r2SCAN+rVV10 predicts that Sr<sub>2</sub>InSbTe<sub>5</sub> (Cmc2<sub>1</sub>) has a formation energy of -1.05 eV atom⁻¹.
r2SCAN+rVV10 gives PdPt3S8 (R-3m) a formation energy of -0.39 eV atom⁻¹.